First-principles data

bare Mo(110), surface Mo atom (bonded to 10 Mo, and to O of the adsorbate; 0.1 Å above the adsorbate-free surface's top heavy atom; one of 5 alike) beside reacted MeSO3H (split into CH3OS (on Mo), O (on Mo) and OH (on Mo)), coverage 0.89 per nm² / r2SCAN ΔSCF on r2SCAN+rVV10 geometries (remark: its lab check passed, but had no case like this; other products may be lower) / Mo 3d5/2 core-electron binding energy (CEBE) from EF on a scale anchored to one measured line: 227.93 eV / Mo 3d5/2 binding energy shift relative to the substrate peak: 0.03 eV / Mo 3d5/2 BE shift from the substrate line (initial-state part only): 0.18 eV / final-state (screening) contribution to the Mo 3d5/2 binding energy shift from the substrate line: -0.15 eV